[r2SCAN] tetragonal F7Fr2Hg2Rb (No. 139): electric field gradient Vzz at Hg = -7.19 ×10²¹ V/m², Hg quadrupolar asymmetry parameter ηQ = 0.00, unsigned quadrupole coupling constant (QCC) of Hg = 67.2 MHz, highest NQR transition frequency for Hg = 33.6 MHz
[r²SCAN+SOC] orthorhombic Mn6V5W (No. 65): orbital moment per W atom (M ∥ c) = 0.006 Bohr magnetons, W orbital magnetic moment (spin quantization axis along a) = 0.015 Bohr magnetons